Computed values

Q: What does r²SCAN+rVV10 give for the reaction O-H* + GeCl4 → O-GeCl3* + HCl on a-SiO2 with a surface OH coverage of 4.1 per nm² (in-plane cell area 1.45 nm²) (remark: one patch of a glass that a learned potential made; the slab has a lower form)?
A: The TS imaginary frequency (lower bound) is 81 cm⁻¹ and the ZPE correction to the transition-state energy, relative to the separated reactants is -0.07 eV.

Task: estimate the r²SCAN with HSE06 band edges result for interstitial C (C_{i}) in orthorhombic ZrHfO4 in Cmmm, No. 65 (best-case growth conditions for incorporation, μ_C = 0 eV with the elemental standard state as zero) (remark: a lower state may be missing; not checked against measurements).
Answer: charge-state -2 formation energy (E_F at the VB maximum) 12.15 eV and defect formation energy with E_F halfway between the VBM and CBM 3.74 eV

Task: estimate the ωB97M-V//ωB97X-D3(BJ) result for the gas-phase dissociative electron attachment e⁻ + BeI2 → BeI⁻ + I (remark: not checked against measurements).
Answer: thermodynamic energy threshold E_thr at 0 K 2.53 eV

Q: What does r2SCAN give for the bound N–vacancy pair, with the vacancy on the Ti site, in orthorhombic TiSi2 in Fddd, No. 70 (remark: not checked against measurements)?
A: The base-10 logarithm of the number of vacancies per host atom needed to bind half of the nitrogen atoms at 100 °C is -10.1, the base-10 logarithm of the number of vacancies per host atom needed to bind half of the nitrogen atoms at 400 °C is -5.9 and the base-10 logarithm of the number of vacancies per host atom needed to bind half of the nitrogen atoms at 800 °C is -4.0.

Q: What does transition-state theory on optB88-vdW//r²SCAN+rVV10 give for the reaction Mo(NtBu)2(NMe2)2 → C12H29MoN4* + H* (by C-H scission, with the H going to the surface's N; Mo(NtBu)2(NMe2)2 = bis(tert-butylimido)bis(dimethylamido)molybdenum) on TiN (100), bare (surface cell area 1.78 nm², p = 10 Pa) (remark: r2SCAN+rVV10 missed its lab check on sticking probabilities; other bonds change too; with estimated vibrations)?
A: The log k (base 10, k in s⁻¹) for the surface reaction from the adsorbed state at 250 °C is -4.6.

Task: estimate the r2SCAN result for the Ru vacancy on the (10-11) surface of hcp Ru (bulk-terminated, minimum-surface-energy termination) (remark: not checked against measurements; may include the magnetism of the slab's underside; uses lower magnetic states in which it wasn't relaxed).
Answer: E_form vs. bulk 1.25 eV

Task: estimate the RPBE//r²SCAN+rVV10 result for the ligand transfer F* + BCl3 → Cl* + BFCl2, which hands Cl to a top Zr atom (originally bonded to 6 F; already with 2 Cl in place of as many F) on β-ZrF4(100) (1.54 nm² cell) (remark: not checked against measurements).
Answer: pre-reaction adsorption energy, negative for a bound state 0.51 eV and ΔE from separated reactants to adsorbed products, prior to desorption 1.36 eV

Q: What does CCSD(T)//ωB97X-D3(BJ) give for the gas-phase ion-pair formation e⁻ + FeMe2 → FeMe⁺ + CH3⁻ + e⁻ (remark: not checked against measurements)?
A: The thermodynamic energy threshold E_thr at 0 K is 9.73 eV.

Task: estimate the HISS result for a Si dangling bond back-bonded to three O atoms near the interface of SiO2 on the polar (0001) and (000-1) faces of 4H-SiC (4.6 Å into the amorphous SiO2 from interface 1, the Si face, (0001), of 4H-SiC against SiO2, total charge 0, reaction: Si• + HCl → Si-Cl + H) (remark: one path at one site in one model; not checked against measurements).
Answer: initial-state energy on the reaction path, measured from the bare neutral dangling bond and isolated HCl 0.16 eV, final-state energy relative to the isolated neutral dangling bond and gas-phase HCl -0.14 eV and ΔE of reaction, isolated reactants to isolated products -0.21 eV

Task: estimate the rev-vdW-DF2//PBE0-D3(BJ) result for the gas-phase reaction Pt(acac)2 → Pt(acac)(CH3) + CH3C(O)CHCO (acac: acetylacetonate) (remark: the same calculation in ωB97M-V missed its lab check on main-group barriers; the saddle lies below the separated products; a bond opens before this saddle, over an unknown barrier).
Answer: transition-state enthalpy relative to reactants at 298 K, one step 165.3 kJ mol⁻¹

Q: What does r²SCAN+rVV10 give for an SnS-type monolayer of GeS (at -2% strain along the zigzag axis with the other axis held, in a form with no polar shift, on the polar form's lattice) (remark: not checked against measurements; the gap closes away from the polar form, so it's sensitive to the k-mesh)?
A: The E_tot w.r.t. the polar form is 898.50 meV per 4-atom cell.

Q: What does harmonic transition-state theory on optB88-vdW//rev-vdW-DF2 give for CH3I_ads → CH3_ads + I_ads on silicon-terminated Mo3Si(110) (remark: the same calculation in rev-vdW-DF2 missed its lab check on barriers)?
A: The log10 of the forward rate constant in s⁻¹ at 200 °C is 5.3, the log10 of the forward rate constant in s⁻¹ at 300 °C is 6.6, the log10 of the forward rate constant in s⁻¹ at 400 °C is 7.5, the base-10 logarithm of the per-site reverse rate constant in s⁻¹ at 300 °C and unit coverages is -4.2 and the log10 of the reactive sticking probability at 300 °C is -2.3.

Q: What does r²SCAN+rVV10 give for tetragonal (P42/nmc) Hf0.5Zr0.5O2 with Al on 9.38% of the cation sites and P on 9.38% of the cation sites (stress-free, one quasi-random Hf13Zr13Al3P3O64 cell) (remark: not checked against measurements; the tetragonal cell is distorted, and is tetragonal only on average)?
A: The bulk modulus (Voigt–Reuss–Hill average) is 207 GPa and the modulus of rigidity (Hill average) is 66 GPa.

Q: What does harmonic transition-state theory on optB88-vdW//rev-vdW-DF2 give for the reaction CH3NC(CH3)NCH2* + O* → CH3NC(CH3)NCH* + OH* on Ni(111) (remark: the same calculation in rev-vdW-DF2 missed its lab check on barriers)?
A: The log10 of the forward rate constant in s⁻¹ at 200 °C, per site at unit coverages is 0.8, the log10 of the forward rate constant in s⁻¹ at 300 °C, per site at unit coverages is 3.0, the log10 of the forward rate constant in s⁻¹ at 400 °C, per site at unit coverages is 4.6 and the base-10 logarithm of the per-site reverse rate constant in s⁻¹ at 300 °C and unit coverages is 4.0.

Q: What does r²SCAN-D4//PBE0-D3(BJ) give for the gas-phase reaction Ga(OEt) → GaH + MeCHO (remark: not checked against measurements)?
A: The reaction enthalpy at 298 K is 202.0 kJ mol⁻¹.

Q: What does LDA on r²SCAN+rVV10 geometries give for a free-standing brookite TiO2 nanosheet with (001) faces and 6 cation layers (Miller indices referred to a 9.2 × 5.4 × 5.1 Å cell, 3 H2O adsorbed per 50 Å² surface cell on each side) (remark: the same calculation in r2SCAN+rVV10 missed its lab check)?
A: The surface energy σ (mean of both faces, relative to the crystal and free H2O at 0 K) is -0.2 J/m2 and the E_ads per H2O on the clean slab (negative if exothermic) is -1.585 eV.